First-principles data

compound  space group  system  functional  electron work function [eV]
Ta3W3Mo  R3m  (11-20)-oriented surface, 6.8 Å thick film  DFT (PBEsol)  4.8